Computed values

DFT (r2SCAN) gives CaNi2Pd [R-3m, No. 166] a principal EFG component Vzz at the Ni site of 0.82 ×10²¹ V/m², a ηQ(Ni) of 0.02, an absolute value of the nuclear quadrupole coupling constant of nickel of 3.23 MHz and a highest ν_NQR(Ni) of 1.61 MHz. DFT (r2SCAN) gives ScCmGe2O7 [C2, No. 5] a local magnetic moment on Cm of 6.37 μ_B.